Simulation summary

Task: estimate the TASK result for interstitial hydrogen near the interface between amorphous Al2O3 and the underlying amorphous Si3N4 (within amorphous Si3N4, 3.8 Å off interface 2, attached to 1 N in charge state q = +1, to 1 Si in charge state q = -1) (remark: one site in one model; shallow levels aren't counted; its depth differs with its charge).
Answer: stable charge with the Fermi level at the VBM of amorphous Si3N4 1 e and stable charge with the Fermi level at the CBM of amorphous Si3N4 -1 e